DFT results

Q: What does r2SCAN give for hexagonal Ca2PtZn3 (No. 194)?
A: The nearest neighbours (Zn–Zn) is 2.65 Å, the nearest neighbours (Pt–Zn) is 2.71 Å and the nearest neighbours (Ca–Zn) is 3.15 Å.

Task: estimate the r2SCAN result for TiNiRhGe (I-4m2).
Answer: elastic constant (C11) 249 GPa, elastic constant (C12) 168 GPa, elastic constant (C13) 177 GPa, elastic constant (C33) 259 GPa, elastic constant (C44) 76.2 GPa and elastic constant (C66) 88.4 GPa

Q: What does r2SCAN give for rhombohedral Ca3Ag8Al (No. 160)?
A: The interband ε2 (0.5 eV) is 125, the interband ε2 (0.75 eV) is 77, the interband ε2 (1 eV) is 39, the interband ε2 (1.25 eV) is 24, the interband ε2 (1.5 eV) is 16 and the interband ε2 (2 eV) is 9.3.

Q: What does HSE06 give for monoclinic LiVO2Cl2 (No. 4)?
A: The calculated band gap is 2.61 eV.

Q: What does r2SCAN give for tetragonal TaNbFe (No. 107)?
A: The plasma frequency is 4.63 eV, the rms Fermi velocity is 5.54 ×10⁵ m/s, the resistivity times mean free path is 13.7 ×10⁻¹⁶ Ω m², the lowest plasma frequency is 3.89 eV, the highest plasma frequency is 4.95 eV and the resistivity times mean free path along best axis is 12.0 ×10⁻¹⁶ Ω m².

Q: What does r2SCAN+U give for triclinic CrTiO3 (No. 1)?
A: The elastic constant (C11) is 322 GPa, the elastic constant (C12) is 144 GPa, the elastic constant (C13) is 156 GPa, the elastic constant (C22) is 364 GPa, the elastic constant (C23) is 165 GPa and the elastic constant (C33) is 318 GPa.

Q: What does r2SCAN give for orthorhombic Ba3Rh3In (No. 63)?
A: The shear modulus is 17.9 GPa, the Young's modulus is 47.7 GPa, the Poisson ratio is 0.34, the density is 7.22 g/cm³, the hydrostatic bulk modulus is 47.6 GPa and the universal anisotropy index is 0.14.

Q: What does r2SCAN+rVV10 give for C6H5IN2O2 (P-1)?
A: The gap slope with pressure is -136 meV/GPa, the calculated gap slope with log volume is 1.86 eV, the calculated least direct gap slope with log volume is 1.67 eV and the hydrostatic bulk modulus is 13.7 GPa.